Task: estimate the r2SCAN result for Ba3FeSb2O6 (P-3m1) (remark: not the ground state).
Answer: cell volume per atom 17.1 Å³/atom

Q: What does HSE06 give for CsTlCdTiO4 (I-4, No. 82)?
A: The cell volume per atom is 19.4 Å³/atom.

Task: estimate the r2SCAN result for BaUTe4 (C2/m, No. 12) (remark: doubtful).
Answer: cell volume per atom 35.6 Å³/atom

Q: What does r2SCAN give for CaAgF3 (R3c, No. 161)?
A: The cell volume per atom is 15.5 Å³/atom.

Q: What does HSE06 give for BaAgSbSe3 (P21/m)?
A: The cell volume per atom is 28.4 Å³/atom.

Q: What does r2SCAN give for BaGaBi (P3m1)?
A: The cell volume per atom is 34.0 Å³/atom.

Task: estimate the r²SCAN+D3(BJ) result for InAlGaSe3 (Cm, No. 8).
Answer: cell volume per atom 26.4 Å³/atom

Task: estimate the SevenNet-0 (machine-learned potential) result for NbW2Mo8 (C2/m, No. 12).
Answer: cell volume per atom 16.2 Å³/atom

Task: estimate the r2SCAN result for W2MoCrN4 (P-6m2, No. 187).
Answer: cell volume per atom 9.6 Å³/atom

Task: estimate the PBEsol result for Cs2PdH4 (P42/mnm, No. 136).
Answer: cell volume per atom 23.2 Å³/atom

Task: estimate the r2SCAN result for LaIrRhSb2 (P4/nmm, No. 129).
Answer: cell volume per atom 21.9 Å³/atom

Task: estimate the PBEsol result for Zr3Rh2AuAl3 (P-62m, No. 189).
Answer: cell volume per atom 17.3 Å³/atom

Task: estimate the PBEsol result for Al2Ga3P4As (Cm, No. 8) (remark: doubtful: it relaxed to a cell whose proportions differ from the given one's by over 8%).
Answer: cell volume per atom 20.7 Å³/atom

Task: estimate the PET-OMAD-S (machine-learned potential) result for BaZn2InSn (P4/nmm, No. 129).
Answer: cell volume per atom 24.5 Å³/atom

Q: What does LDA give for CoCuInSb (Pmn21, No. 31)?
A: The cell volume per atom is 16.1 Å³/atom.

Q: What does SevenNet-l3i5 (machine-learned potential) give for RuCo2Ni (P-6m2, No. 187)?
A: The cell volume per atom is 11.9 Å³/atom.

Q: What does MACE-MPA-0 (machine-learned potential) give for Ti8C2N (C2/m, No. 12)?
A: The cell volume per atom is 13.7 Å³/atom.

Q: What does r2SCAN give for LiCaInF6 (P3, No. 143)?
A: The cell volume per atom is 10.9 Å³/atom.

Q: What does PBEsol give for Zr2Ir2GaAl (Amm2) (remark: doubtful: it relaxed to a cell whose proportions differ from the given one's by over 8%)?
A: The cell volume per atom is 16.4 Å³/atom.

Q: What does r2SCAN give for InAl3As2Sb2 (P3m1)?
A: The cell volume per atom is 27.4 Å³/atom.

Q: What does r2SCAN give for PbZnCd2SSe3 (Pm, No. 6)?
A: The cell volume per atom is 27.8 Å³/atom.

Task: estimate the EAM (force field) result for Cu2Ag7 (P-31m, No. 162).
Answer: cell volume per atom 16.2 Å³/atom

Task: estimate the PBEsol result for K3ScH2F4 (C2/m, No. 12).
Answer: cell volume per atom 17.5 Å³/atom

Task: estimate the PBEsol result for MnAg7AuCu2 (Cm, No. 8).
Answer: cell volume per atom 15.6 Å³/atom